Simulation summary

With mBEEF, we obtain for the (010) surface of MgZnS2 (space group Pmc21) (6.8 Å film) (remark: doubtful: it includes the strain energy of another functional's geometry) an E$_{surf}$ of 0.6 J/m^2.

With HSE06, we obtain for the (100) surface of orthorhombic LaCo$_2$AsN (space group Cmcm) (3.7-Å-thick slab) (remark: doubtful: it includes the strain energy of another functional's geometry) an E$_{surf}$ of 1.2 J/m^2.

With LDA, we obtain for the (110) surface of cubic PtPdCu$_2$ (space group Fm$\bar{3}$m) (6.3-Å-thick slab) (remark: doubtful: it includes the strain energy of another functional's geometry) an E$_{surf}$ of 2.0 J/m^2.

With vdW-DF-cx, we obtain for the (100) surface of tetragonal MoAl (space group P4/nmm) (8.0-Å-thick slab) (remark: doubtful: it includes the strain energy of another functional's geometry) an E$_{surf}$ of 2.9 J/m^2.

Calculations on the (100) surface of Cd5S4Se (space group I-4) (13.9 Å film) with PBEsol yield an E$_{surf}$ of 0.8 J/m^2.

With MS1, we obtain for the (001) surface of tetragonal NbNi$_2$ (space group I4/mmm) (3.9-Å-thick slab) an E$_{surf}$ of 2.6 J/m^2.

Calculations on the (11$\bar{2}$0) surface of hexagonal MoRuGe (space group P$\bar{6}$m2) (4.2-Å-thick slab) with HSEsol+SOC (remark: doubtful: it includes the strain energy of another functional's geometry) yield an E$_{surf}$ of 2.6 J/m^2.

With r²SCAN, we obtain for the (0001) surface of Ni2Se3 (space group R-3c) (7.8 Å film) (remark: doubtful: it includes the strain energy of another functional's geometry) an E$_{surf}$ of 0.2 J/m^2.

With optPBE-vdW, we obtain for the (110) surface of monoclinic Pt$_4$NiCu$_5$ (space group C2/m) (10.9-Å-thick slab) (remark: doubtful: it includes the strain energy of another functional's geometry) an E$_{surf}$ of 1.9 J/m^2.

Calculations on the (001) surface of monoclinic Pt$_5$Ni$_4$ (space group C2/m) (15.1-Å-thick slab) with PBEsol yield an E$_{surf}$ of 2.3 J/m^2.

With LDA, we obtain for the (100) surface of tetragonal AgCuHgSiS$_4$ (space group I$\bar{4}$) (8.3-Å-thick slab) (remark: doubtful: it includes the strain energy of another functional's geometry) an E$_{surf}$ of 0.8 J/m^2.

Calculations on the (110) surface of CuZnBi (space group F-43m) (10.9 Å film) with HISS (remark: doubtful: it includes the strain energy of another functional's geometry) yield an E$_{surf}$ of 0.6 J/m^2.

With PBEsol, we obtain for the (100) surface of GaAl2N3 (space group C2/m) (6.2 Å film) an E$_{surf}$ of 1.3 J/m^2.

Calculations on the (11$\bar{2}$0) surface of trigonal MnFe$_2$Ni (space group P3m1) (4.9-Å-thick slab) with r²SCAN yield an E$_{surf}$ of 1.8 J/m^2.

Calculations on the (010) surface of orthorhombic Pd$_2$Ni (space group Immm) (9.2-Å-thick slab) with r2SCAN+rVV10 (remark: doubtful: it includes the strain energy of another functional's geometry) yield an E$_{surf}$ of 2.2 J/m^2.

Calculations on the (001) surface of monoclinic YAu$_4$ (space group C2/m) (9.4-Å-thick slab) with HISS (remark: doubtful: it includes the strain energy of another functional's geometry) yield an E$_{surf}$ of 1.2 J/m^2.